| Crystal | Case | Theory | DOS within ~0.2 eV of E_F [states/eV per atom] |
|---|---|---|---|
| Cu2Sb (dicopper antimonide) | (100) thin film, approximately 8 Å thick, with Ag on the outermost Cu sites | DFT-LDA | 0.402 |